Crystal & Space group & Case & Theory & Largest host-atom relaxation distance [Å] \\
\hline
MoSi$_8$W$_3$ & C2/m & H$_\text{i}^{0}$ center, periodic cell with 36 atoms & r²SCAN & 0.147 \\
C$_3$Ge$_2$Si$_3$Sn$_2$ & P3m1 & Si$_\text{C}^{0}$ center (site 2 of 3), periodic cell with 30 atoms & r²SCAN & 0.385 \\
Pt$_5$S$_2$Se$_8$ & P-3m1 & Se$_\text{i}^{0}$ center, periodic cell with 45 atoms & PBE+D3(BJ) & 0.692 \\
CoZnO2 & P-4m2 & neutral O interstitial, 32-atom cell & GGA-PBEsol & 0.217 \\
Ta2O5 & Pbam & neutral Cu interstitial, 28-atom cell & GGA-PBEsol & 0.111 \\
SSe$_2$Zn$_3$ & P3m1 & S$_\text{i}^{0}$ center, periodic cell with 24 atoms & GGA-PBE & 1.018 \\
HfO$_8$TiZr$_2$ & P-42m & O$_\text{i}^{0}$ center, periodic cell with 24 atoms & GGA-PBE & 0.638 \\
O$_6$Si$_2$Sn & C2 & v$_\text{O}^{0}$ center (site 3 of 3), periodic cell with 36 atoms & GGA-PBEsol & 0.528 \\
CSi$_{11}$ & Cm & O$_\text{i}^{0}$ center, periodic cell with 36 atoms & r²SCAN & 0.471 \\
LaNiSi & I4$_1$md & La$_\text{i}^{0}$ center, periodic cell with 30 atoms & GGA-PBE & 0.526 \\
HgS$_3$SeZn$_3$ & P3m1 & Se$_\text{i}^{0}$ center, periodic cell with 32 atoms & GGA-PBEsol & 1.417 \\
MnSe & R-3m & N$_\text{i}^{0}$ center, periodic cell with 28 atoms & GGA-PBEsol & 0.893 \\
N$_5$Nb$_3$Ta$_2$ & P-6m2 & B$_\text{i}^{0}$ center, periodic cell with 40 atoms & GGA-PBEsol & 0.084 \\
beta-Ge$_3$N$_4$ & - & Cu$_\text{i}^{0}$ center, periodic cell with 28 atoms & DFT-LDA & 0.439 \\
Ge$_3$Si$_4$Sn & P3m1 & Ge$_\text{i}^{0}$ center, periodic cell with 32 atoms & GGA-PBE & 1.799 \\
NbO$_4$Y & P2$_1$ & Y$_\text{i}^{0}$ center, periodic cell with 24 atoms & GGA-PBE & 0.306 \\
Li2TaSbO6 & R3 & neutral Li interstitial, 40-atom cell & GGA-PBEsol & 0.482 \\
Al$_3$As$_2$P & I-4m2 & Li$_\text{i}^{0}$ center, periodic cell with 30 atoms & r²SCAN & 0.058 \\
N$_3$NbTa$_2$ & Pmc2$_1$ & H$_\text{i}^{0}$ center, periodic cell with 24 atoms & GGA-PBE & 0.044 \\
CuNaO & I4/mmm & Cu$_\text{i}^{0}$ center, periodic cell with 36 atoms & GGA-PBE & 0.144 \\
cubic NZr & - & O$_\text{i}^{0}$ center, periodic cell with 32 atoms & GGA-PBE & 0.292 \\
Ag$_2$Na & Fd-3m & H$_\text{i}^{0}$ center, periodic cell with 24 atoms & GGA-PBEsol & 0.091 \\
AlAsGaSb & R3m & As$_\text{i}^{0}$ center, periodic cell with 28 atoms & GGA-PBE & 1.397 \\
Si$_4$Sn & Cm & Sn$_\text{i}^{0}$ center, periodic cell with 30 atoms & GGA-PBE & 2.547 \\